First-principles data

vdW-DF3-opt1 predicts that BiCd2Na2P (Cm) has a calculated bandgap of 0.00 eV.
DFT-PBEsol gives AuLaS2(001) surface (Pmma) (5.8 Å thick film) a calculated bandgap of 0.93 eV.